Within r2SCAN+D3(BJ)-ATM, HfLi₂Na₂O₄ in #12 is found to have a m_e* of 0.59 mₑ.
GaZn₂AgTe₄ in #121 was studied in r2SCAN0, where its V/N equals 29.4 Å3/atom.
Within EAM (force field), D019 Co₃W (ε_biax = +1.5% in the (101̄0) plane) is found to have a wavenumber of the lowest-lying optical phonon at the Brillouin zone centre (negative if imaginary) of 82.05 1/cm.
Within r²SCAN, SnLiCo₂ in #225 (at the lattice parameters of Co₂FeSn) is found to have an average DOS within approximately ±0.2 eV of the Fermi level of 0.517 states/eV per atom, a mean Fermi velocity ⟨v_F⟩ of 4.447 10⁵ m/s and a maximum spin magnetic moment on a single atom of 0.000 Bohr magnetons.
Li₂KP in #160 was studied in GGA-PBEsol, where its G_H equals 12.68 GPa, its Hill-averaged Young's modulus equals 32.29 GPa, its elastic stiffness constant C11 equals 74.11 GPa, its elastic stiffness constant C12 equals 11.82 GPa and its elastic stiffness constant C13 equals 0.50 GPa.
CaKAs in #129 was studied in GGA-PBEsol, where its m_e* equals 0.24 mₑ.
Within PBEsol+DMFT, TiPH in #216 is found to have a maximum PM-phase persistent d-shell moment of 0.151 Bohr magnetons, a highest instantaneous on-site magnetic moment of the d electrons of 1.546 Bohr magnetons and a quasi-particle mass in units of the bare band mass of 1.172.
CsAlTe2 in C2/c was studied in r2SCAN+D3(BJ), where its m_e* equals 0.71 mₑ.
B₄P₂AsSb in #115 was studied in HSE, where its wavenumber of the lowest-lying optical phonon at the Brillouin zone centre (negative if imaginary) equals 133.4 1/cm.
Within GGA-PBEsol, RuMo in #59 is found to have a V/N of 14.4 Å3/atom.
MgY3S in Pm-3m was studied in HSE, where its theoretical band gap equals 0.00 eV.
Within optB88-vdW, ZrSe₂Cl₂ in #2 (remark: doubtful: it includes the strain energy of another functional's geometry) is found to have an enthalpy of formation of -1.48 eV atom⁻¹.
ZnMg₅O₆ in #155 (ε_biax = +1% in the (0001) plane) was studied in mBJ, where its theoretical band gap equals 4.71 eV.
WVS3Se in P3m1 (+0.5% biaxial strain in the (0001) plane) was studied in r2SCAN+D3(BJ) (remark: without LO-TO splitting), where its ω_max(Γ) equals 437 1/cm.
HgCu₂GeTe₂SSe in #8 was studied in GGA-PBEsol, where its theoretical band gap equals 0.00 eV.
Ta₂Hf in #187 was studied in GGA-PBEsol, where its theoretical band gap equals 0.00 eV.